Computed values

When P4/n SrBr₂(001)/Fd-3m Si(100), coincidence cell 2 is calculated with r2SCAN+rVV10 with HSE06 band edges, the valence band offset Ev(SrBr₂) − Ev(Si) is -3.30 eV and the conduction band offset Ec(SrBr₂) − Ec(Si) is 1.10 eV.

We ran r2SCAN+rVV10 with HSE06 band edges on P4₂/mnm TiO₂(100)/I4₁/a NbO₂(100) and found that its valence band offset Ev(TiO₂) − Ev(NbO₂) is -2.04 eV and its conduction band offset Ec(TiO₂) − Ec(NbO₂) is -0.177 eV.

When P63/mmc K3As(0001) on P63/mmc WSe2(0001) is calculated with r2SCAN+rVV10 with HSE06 band edges, the valence band offset Ev(K₃As) − Ev(WSe₂) is 0.854 eV and the conduction band offset Ec(K₃As) − Ec(WSe₂) is 0.167 eV.

When Cmc2₁ SrBi₂Ta₂O₉(100)/R-3 La₄Ti₃O₁₂(10-14) is calculated with r2SCAN+rVV10 with HSE06 band edges, the valence band offset Ev(SrBi₂Ta₂O₉) − Ev(La₄Ti₃O₁₂) is 0.0279 eV and the conduction band offset Ec(SrBi₂Ta₂O₉) − Ec(La₄Ti₃O₁₂) is -0.732 eV.

When R-3m AgInO₂(01-12)/Fd-3m Si(111), coincidence cell 2 is calculated with r2SCAN+rVV10 with HSE06 band edges, the valence band offset Ev(AgInO₂) − Ev(Si) is -1.20 eV and the conduction band offset Ec(AgInO₂) − Ec(Si) is -0.698 eV.

When R-3c Al₂O₃(0001)/R-3m Sb₂Te₃(0001) is calculated with r2SCAN+rVV10 with HSE06 band edges, the valence band offset Ev(Al₂O₃) − Ev(Sb₂Te₃) is -2.83 eV and the conduction band offset Ec(Al₂O₃) − Ec(Sb₂Te₃) is 5.15 eV.

When R-3 MgPdF₆(0001)/P312 SrGeTeO₆(0001) is calculated with r2SCAN+rVV10 with HSE06 band edges, the valence band offset Ev(MgPdF₆) − Ev(SrGeTeO₆) is -0.650 eV and the conduction band offset Ec(MgPdF₆) − Ec(SrGeTeO₆) is -1.66 eV.

We ran r2SCAN+rVV10 with HSE06 band edges on R-3m TlBiTe2(0001) on F-43m GaAs(111)A, fit 2 and found that its valence band offset Ev(TlBiTe₂) − Ev(GaAs) is 0.0660 eV and its conduction band offset Ec(TlBiTe₂) − Ec(GaAs) is -1.04 eV.

We ran r2SCAN+rVV10 with HSE06 band edges on Fd-3m La₂Hf₂O₇(110)/F-43m ErNiSb(110) (remark: 4f levels left out) and found that its valence band offset Ev(La₂Hf₂O₇) − Ev(ErNiSb) is -4.58 eV and its conduction band offset Ec(La₂Hf₂O₇) − Ec(ErNiSb) is 0.924 eV.

We ran r2SCAN+rVV10 with HSE06 band edges on P6₃/m Si₃N₄(11-20)/P6₃mc AlN(10-10) and found that its valence band offset Ev(Si₃N₄) − Ev(AlN) is -0.426 eV and its conduction band offset Ec(Si₃N₄) − Ec(AlN) is -0.280 eV.

When R3m MoS₂(0001)/P4mm BaTiO₃(100) is calculated with r2SCAN+rVV10 with HSE06 band edges, the valence band offset Ev(MoS₂) − Ev(BaTiO₃) is 1.40 eV and the conduction band offset Ec(MoS₂) − Ec(BaTiO₃) is -0.475 eV.

We ran r2SCAN+rVV10 with HSE06 band edges on Pm-3m CsAu(110)/P6₃/mmc MoSe₂(0001) and found that its valence band offset Ev(CsAu) − Ev(MoSe₂) is 1.10 eV and its conduction band offset Ec(CsAu) − Ec(MoSe₂) is 0.769 eV.

When Fm-3m CaTe(100) on I4/mmm Ca4As2O(001) is calculated with r2SCAN+rVV10 with HSE06 band edges, the valence band offset Ev(CaTe) − Ev(Ca₄As₂O) is -0.0251 eV and the conduction band offset Ec(CaTe) − Ec(Ca₄As₂O) is 0.139 eV.

We ran r2SCAN+rVV10 with HSE06 band edges on P3121 Te(10-10) on F-43m InP(100) and found that its valence band offset Ev(Te) − Ev(InP) is 1.29 eV and its conduction band offset Ec(Te) − Ec(InP) is 0.318 eV.

When F-43m InAs(110)/Fm-3m GeTe(110) is calculated with r2SCAN+rVV10 with HSE06 band edges, the valence band offset Ev(InAs) − Ev(GeTe) is -0.650 eV and the conduction band offset Ec(InAs) − Ec(GeTe) is -0.641 eV.

When Pnma YCuS₂(100)/P6₃/mmc MoS₂(0001) is calculated with r2SCAN+rVV10 with HSE06 band edges, the valence band offset Ev(YCuS₂) − Ev(MoS₂) is -0.496 eV and the conduction band offset Ec(YCuS₂) − Ec(MoS₂) is 0.709 eV.

When Pmc2₁ AlInN₂(100) [wurtzite (11-20)]/Fm-3m RbF(100) is calculated with r2SCAN+rVV10 with HSE06 band edges, the valence band offset Ev(AlInN₂) − Ev(RbF) is 6.17 eV and the conduction band offset Ec(AlInN₂) − Ec(RbF) is 0.948 eV.

When P6₃cm GdInO₃(10-10)/Pa-3 ZnSe₂(100) is calculated with r2SCAN+rVV10 with HSE06 band edges (remark: 4f levels left out), the valence band offset Ev(GdInO₃) − Ev(ZnSe₂) is -1.80 eV and the conduction band offset Ec(GdInO₃) − Ec(ZnSe₂) is 0.0864 eV.

We ran r2SCAN+rVV10 with HSE06 band edges on P-4m2 CdZnTe₂(100) [zincblende (110)]/P6₃mc CdS(10-10) and found that its valence band offset Ev(CdZnTe₂) − Ev(CdS) is 0.935 eV and its conduction band offset Ec(CdZnTe₂) − Ec(CdS) is 0.273 eV.

When Cc Ga₂Se₃(010)/F-43m TbNiSb(110) is calculated with r2SCAN+rVV10 with HSE06 band edges (remark: 4f levels left out), the valence band offset Ev(Ga₂Se₃) − Ev(TbNiSb) is -1.06 eV and the conduction band offset Ec(Ga₂Se₃) − Ec(TbNiSb) is 0.547 eV.

When P-6m2 GaSe(0001)/P4/nmm BiOF(001) is calculated with r2SCAN+rVV10 with HSE06 band edges, the valence band offset Ev(GaSe) − Ev(BiOF) is 2.00 eV and the conduction band offset Ec(GaSe) − Ec(BiOF) is -0.420 eV.

When R-3m KPrO₂(0001)/P6₃/mmc MoSe₂(0001) is calculated with r2SCAN+rVV10 with HSE06 band edges (remark: 4f levels left out), the valence band offset Ev(KPrO₂) − Ev(MoSe₂) is 0.195 eV and the conduction band offset Ec(KPrO₂) − Ec(MoSe₂) is 3.82 eV.

We ran r2SCAN+rVV10 with HSE06 band edges on P4/nmm PrOI(001)/Fd-3m Si(100), coincidence cell 2 (remark: 4f levels left out) and found that its valence band offset Ev(PrOI) − Ev(Si) is -1.94 eV and its conduction band offset Ec(PrOI) − Ec(Si) is 1.27 eV.

When Pna2₁ BiInO₃(010)/Pm-3m BaSnO₃(110), coincidence cell 2 is calculated with r2SCAN+rVV10 with HSE06 band edges, the valence band offset Ev(BiInO₃) − Ev(BaSnO₃) is 0.877 eV and the conduction band offset Ec(BiInO₃) − Ec(BaSnO₃) is 2.13 eV.

We ran r2SCAN+rVV10 with HSE06 band edges on P4₂/mnm GeO₂(100)/R-3m GeSb₂Te₄(0001) and found that its valence band offset Ev(GeO₂) − Ev(GeSb₂Te₄) is -3.82 eV and its conduction band offset Ec(GeO₂) − Ec(GeSb₂Te₄) is -0.300 eV.

When Fm-3m SrF₂(110)/Pn-3m Cu₂O(110) is calculated with r2SCAN+rVV10 with HSE06 band edges, the valence band offset Ev(SrF₂) − Ev(Cu₂O) is -5.17 eV and the conduction band offset Ec(SrF₂) − Ec(Cu₂O) is 1.95 eV.

We ran r2SCAN+rVV10 with HSE06 band edges on Cmc21 Zn2PN3(100) on Fm-3m CdF2(110) and found that its valence band offset Ev(Zn₂PN₃) − Ev(CdF₂) is 2.85 eV and its conduction band offset Ec(Zn₂PN₃) − Ec(CdF₂) is 1.84 eV.

We ran r2SCAN+rVV10 with HSE06 band edges on P-4m2 InGaAs₂(112) [zincblende (110)]/Pnma SrSnO₃(001), coincidence cell 2 and found that its valence band offset Ev(InGaAs₂) − Ev(SrSnO₃) is 3.55 eV and its conduction band offset Ec(InGaAs₂) − Ec(SrSnO₃) is 0.540 eV.

We ran r2SCAN+rVV10 with HSE06 band edges on Pnma SrHfO₃(101)/P4₂/nmc HfO₂(001) and found that its valence band offset Ev(SrHfO₃) − Ev(HfO₂) is 1.36 eV and its conduction band offset Ec(SrHfO₃) − Ec(HfO₂) is 0.797 eV.

When F-43m CdTe(111)B/Fm-3m HfO₂(111) is calculated with r2SCAN+rVV10 with HSE06 band edges, the valence band offset Ev(CdTe) − Ev(HfO₂) is 2.42 eV and the conduction band offset Ec(CdTe) − Ec(HfO₂) is -1.72 eV.

We ran r2SCAN+rVV10 with HSE06 band edges on Pca2₁ HfO₂(210)/Cm ScAl₃N₄(010) [wurtzite (11-20)] and found that its valence band offset Ev(HfO₂) − Ev(ScAl₃N₄) is -1.61 eV and its conduction band offset Ec(HfO₂) − Ec(ScAl₃N₄) is -0.614 eV.

When C2/c Rb₂PaF₇(001)/P2/c ScTaO₄(11-1) is calculated with r2SCAN+rVV10 with HSE06 band edges, the valence band offset Ev(Rb₂PaF₇) − Ev(ScTaO₄) is -2.02 eV and the conduction band offset Ec(Rb₂PaF₇) − Ec(ScTaO₄) is -1.89 eV.